DFT results

Task: estimate the HSE06 + SOC result for electrons in AlGeTe3 (P-31m).
Answer: thermoelectric power (TEP) at 900 K with doping of 1e+18 per cubic centimetre -709 uV/K, thermoelectric power (TEP) at 900 K with doping of 1e+19 per cubic centimetre -511 uV/K, thermoelectric power (TEP) at 900 K with doping of 1e+20 per cubic centimetre -318 uV/K and thermoelectric power (TEP) at 900 K with doping of 1e+21 per cubic centimetre -138 uV/K

Q: What does r2SCAN give for BaLaMgO6Ta (F-43m) (remark: has imaginary modes)?
A: The ion-clamped dielectric constant is 4.50, the n is 2.12, the birefringence Δn is 0.000, the sub-bandgap reflectance is 0.129, the αe is 16.8 Å³ per formula unit and the wavenumber of the highest-lying longitudinal polar phonon is 715 cm⁻¹.

Q: What does r²SCAN + SOC give for n-type carriers in o-BH4Li?
A: The thermoelectric power (TEP) at 600 K with doping of 1e+18 per cubic centimetre is -784 uV/K, the thermoelectric power (TEP) at 600 K with doping of 1e+19 per cubic centimetre is -586 uV/K, the thermoelectric power (TEP) at 600 K with doping of 1e+20 per cubic centimetre is -389 uV/K and the thermoelectric power (TEP) at 600 K with doping of 1e+21 per cubic centimetre is -202 uV/K.

Q: What does r²SCAN and r²SCAN+rVV10 give for CsI6Ta (C2/c)?
A: The wavenumber of the highest-lying longitudinal polar phonon is 179 cm⁻¹.

Task: estimate the r²SCAN+rVV10 result for AsBa (P-62m).
Answer: 1D u_rms(Ba) at 0 K 0.041 Å and 1D u_rms(As) at 0 K 0.047 Å

Q: What does r2SCAN give for LiGeBO4 (I-4) (remark: signs depend on the cell's orientation)?
A: The piezo constant e14 is -0.24 C/m2, the piezo constant e15 is 0.17 C/m2, the piezo constant e31 is 0.18 C/m2 and the piezo constant e36 is -0.61 C/m2.

Q: What does r2SCAN give for Al3Co3Si (R-3m)?
A: The √⟨u_c²⟩ of Co at 298 K is 0.062 Å, the rms displacement of Co perpendicular to c at 298 K is 0.063 Å, the √⟨u_c²⟩ of Al at 298 K is 0.065 Å, the rms displacement of Al perpendicular to c at 298 K is 0.077 Å, the √⟨u_c²⟩ of Si at 298 K is 0.097 Å and the rms displacement of Si perpendicular to c at 298 K is 0.063 Å.

Task: estimate the r2SCAN result for CoMn2Sb (Imm2) (remark: without LO-TO splitting).
Answer: highest phonon wavenumber at q = 0 (without LO–TO splitting) 240 cm⁻¹

Q: What does r²SCAN+U and HSE06 give for BaCoRuO6 (P312)?
A: The C11 is 214 GPa, the C12 is 112 GPa, the C13 is 55.7 GPa, the C33 is 113 GPa, the C44 is 33.9 GPa and the C15 is -17.8 GPa.

Task: estimate the HSE06 + SOC result for Cu2LiP2Y (P-3m1).
Answer: undoped electrical conductivity over relaxation time along the a axis at 300 K 38 ×10¹⁸ per Ω m s, undoped electrical conductivity over relaxation time along the a axis at 600 K 39 ×10¹⁸ per Ω m s, undoped electrical conductivity over relaxation time along the a axis at 900 K 43 ×10¹⁸ per Ω m s, undoped electrical conductivity over relaxation time along the c axis at 300 K 42 ×10¹⁸ per Ω m s, undoped electrical conductivity over relaxation time along the c axis at 600 K 43 ×10¹⁸ per Ω m s and undoped electrical conductivity over relaxation time along the c axis at 900 K 46 ×10¹⁸ per Ω m s

Task: estimate the r²SCAN+rVV10 result for Ba2MnSe2Te (Pnma) (remark: without LO-TO splitting).
Answer: highest phonon wavenumber at q = 0 (without LO–TO splitting) 239 cm⁻¹

Q: What does HSE06 give for PS2SeZn (C2/m)?
A: The ion-clamped dielectric constant is 6.09, the n is 2.47, the birefringence Δn is 0.562, the sub-bandgap reflectance is 0.179 and the αe is 15.8 Å³ per formula unit.